Simulation summary

Compound, Symmetry, System, Functional, Remark, ⟨d⟩ from the doped site to its 4 NNs [angstrom]
Al3 As4 In4 Sb3, Cm, "tin replacing aluminum (Sn_Al) (next to 3 As and 1 Sb), 1 of 9 replaced", r²SCAN, "doubtful: the k-mesh, or the interpolation on it, may be too coarse", 2.808